Calculated properties

tetragonal Ti₅CoSb₂ (space group No. 140) | DFT (r2SCAN) | avg. imaginary dielectric constant from band-to-band transitions (800–2500 nm): 36.2 | average C_abs/V of a small sphere in water (λ = 700–1350 nm): 5.2 μm² per μm³ | average C_abs/V of a small sphere in water (λ = 400–700 nm): 13.8 μm² per μm³
trigonal Li₇In₂ (space group No. 164), (101̄0) surface | DFT (r2SCAN) (remark: perhaps lowered by a distortion) | γ_surf: 0.6 J/m^2
Ag5Cl7 (space group P-1) | r2SCAN+rVV10 | formation energy from the elements: -0.7 eV atom⁻¹
CaNiSi2 (space group Cmcm) | DFT (r2SCAN) | crystal density: 3.86 g/cm^3 | energy of cohesion: 4.63 eV atom⁻¹ | density of states at the Fermi level: 0.392 per eV per atom
monoclinic Mg₄CuIn (space group No. 15) | G0W0 from r2SCAN | inelastic lifetime τ of 2 eV electrons in the G0W0 approximation: 9.5 fs | hot-electron inelastic mean free path at 2 eV calculated with G0W0: 8.1 nm | hot-electron inelastic mean free path at 5 eV calculated with G0W0: 1.67 nm | inelastic lifetime τ of 2 eV holes in the G0W0 approximation: 6.8 fs | G0W0 hole inelastic mean free path at 2 eV: 5.2 nm
monoclinic PbZrO₄ (space group No. 13), temperature: 900, bands: hse06, carriers: electrons, doping: 19 | AMSET without the carriers' screening of phonons (r2SCAN's bands fitted to HSE06's, with spin-orbit coupling) | S (AMSET, ne = 10¹⁹ cm⁻³, T = 900 K): -421 μV/K | (S²σ)_max (n-type, T = 900 K, AMSET): 5.6 μW/(cm K²) | AMSET-calculated best-axis power factor (PF) at 900 K, maximized over electron concentration: 7.8 μW/(cm K²) | n-type power factor anisotropy at 900 K (AMSET, best-axis peak over worst-axis value at the same doping): 3.9 | ZT at optimal n-type doping (T = 900 K, assumed κL): 0.37
Ba6Ni5O15 (space group R32) | DFT (r2SCAN) | V/N: 14 Å³/atom
orthorhombic Nd₃FeO₆ (space group No. 36) | r2SCAN+U | phonon mean free path at 50% cumulative lattice thermal conductivity at 600 K (BTE, r2SCAN+U): 25.9 nm | four-phonon contribution to the total scattering rate of heat-carrying phonons at 600 K (BTE, r2SCAN+U): 10.2 %
tetragonal Cu₄HfSe₄ (space group No. 121) | Boltzmann equation in r2SCAN | fractional contribution of intermode tunnelling to κph at T = 300 K from the phonon Boltzmann equation in r2SCAN: 4.79 % | ratio of maximum to minimum directional lattice thermal conductivity at 300 K from the Boltzmann transport equation with the r2SCAN functional: 1.28 | κ_lat along the lowest-conductivity axis (T = 300 K, BTE, r²SCAN): 1.89 W/m·K | average relative linewidth ⟨Γ/ω⟩ at 300 K from the r2SCAN phonon Boltzmann equation: 4.15 % | average lattice thermal conductivity at 300 K from the Boltzmann transport equation with r2SCAN: 2.24 W/m·K
tetragonal La₅GaTe₄ (space group No. 87) | DFT (PBEsol) | formation energy from the elements: -1.4 eV atom⁻¹
β-ZnP₂ (space group No. 14), (210) surface | r2SCAN+rVV10 | γ_surf: 0.8 J/m^2
tetragonal AgMg₂GaSe₄ (space group No. 121) | DFT (r2SCAN) | formation energy from the elements: -1.0 eV atom⁻¹